Simulation summary

We ran PBEsol on HSE06 geometries on Y on Al's site next to a vacancy of O in alpha-Al2O3 in R-3c (charge +1, spin 1/2, about C1 symmetry, nucleus: Al with 5 O at 1.79 to 1.98 Å, 2.94 Å from the atom with the most spin) (remark: the isotropic part lacks core polarization) and found that its ²⁷Al isotropic hyperfine coupling constant is 57.8 MHz and its ²⁷Al dipolar hyperfine coupling b (A_∥ = a_iso + 2b) is 8.12 MHz.
We ran DD-PBE0 on HSE06 geometries on N-site Sb in w-AlN (charge +3, spin 3/2, about C3v symmetry, nucleus: Al with 4 N at 1.87 to 1.98 Å, 1 Sb at 2.54 Å and 3 Al at 2.55 Å, 2.54 Å from the atom with the most spin) (remark: the ground state is unsure; the isotropic part lacks core polarization) and found that its ²⁷Al isotropic hyperfine coupling constant is -13.9 MHz and its ²⁷Al dipolar hyperfine coupling b (A_∥ = a_iso + 2b) is 1.16 MHz.